When HfCl4 adsorbed on a clean amorphous InGaZnO4 surface (associative (non-dissociative) adsorption at 0.86 nm⁻²) is calculated with r²SCAN+rVV10 (remark: not checked against measurements; one small patch, and a learned potential made the glass), the E_ads (negative for stable adsorption) is -3.81 eV.

When one impact of a neutral 25 eV H atom on amorphous SiO2 with 1.4 free OH per nm² (incident along the normal, aimed at a point 0.1 Å from the highest Si atom, on a line that passes 1.28 Å from O at the top and 1.96 Å from H 0.1 Å above the top, slab at 0 K, depths below the host's highest atom, negative above it) is calculated with r²SCAN molecular dynamics (remark: the pseudopotentials make the closest collision's repulsion too low; one trajectory, not a mean; a learned potential made the glass), the instantaneous projectile kinetic energy (t = 5.7 fs) is 17.31 eV, the instantaneous projectile kinetic energy (t = 6.8 fs) is 21.20 eV, the instantaneous projectile kinetic energy (t = 7.7 fs) is 21.90 eV, the instantaneous projectile kinetic energy (t = 8.7 fs) is 22.05 eV and the instantaneous projectile kinetic energy (t = 9.7 fs) is 22.06 eV.

When a Se-on-O substitution (Se_O) in monoclinic hafnium dioxide (4-fold Hf-coordinated O site, mean distance 2.20 Å, total magnetic moment 0 μB for q = +4 and 1 μB for q = +3, metastable configuration for q = +3) is calculated with HISS (remark: it has rearranged away from the named sites; one charge is never the lowest (negative U); an unsure charge correction; such values missed their lab check), the vertical emission energy for radiative electron capture at charge state +4 is 1.19 eV and the vertical excitation energy from the defect level to the CBM, initial charge state +3 is 5.73 eV.